DFT results

| crystal | symmetry | theory | electron effective mass [m_e] |
|---|---|---|---|
| monoclinic NH4Zn(NH3)PO4 | No. 14 | r2SCAN+rVV10 | 0.48 |